Computed values

pyrite FeS2 (Pa-3)
functional: HSEsol
total (electronic + ionic) dielectric constant: 11.4
experiment: static permittivity 26.31 (infrared reflectivity oscillator fit)

magnesite (MgCO3)
functional: HSE06+D3
total (electronic + ionic) dielectric constant: 6.5
experiment: static permittivity 8.1 (291 K, at 200 kHz)